{"compound": "Al₄Zn₃Mg₃N₈", "space_group": "C2, #5", "method": "MACE-MPA-0 (machine-learned potential)", "mean atomic volume [Å³/atom]": 11.5}